1. Si(001) under nitrided SiO2, Si dangling bond (backed by three Si, a model of the Pb1 centre) with added F near the interface, 0.6 Å into the Si from interface 2: HISS (remark: one site in one model; shallow levels aren't counted; a lower structure may be missing) charge state of lowest formation energy over the whole Si band gap 0.00 e
2. Si DB with N_2O backbonding near the Si4O5N2/Si(001) interface, 4.1 Å into the amorphous Si4O5N2 from interface 1: r2SCAN meta-GGA (remark: one site in one model; shallow levels aren't counted) charge state of lowest formation energy over the whole Si band gap 0.00 e
3. Si dangling bond (backed by three Si) with added OH near the interface of HfO2 on Si(001), 0.7 Å into the Si from interface 2, the lower (001) face of Si against HfO2: HISS (remark: one site in one model; shallow levels aren't counted; a lower structure may be missing; the passivant also bonds to other atoms; a nearby site is lower; a lower state of another sort isn't counted) charge state of lowest formation energy over the whole Si band gap 0.00 e
4. N DB (two Si backbonds) + H near the Si2N2O/Si(001) interface, 3.2 Å into the amorphous Si2N2O from interface 2: HISS (remark: one site in one model; shallow levels aren't counted; a lower structure may be missing) charge state of lowest formation energy over the whole Si band gap 0.00 e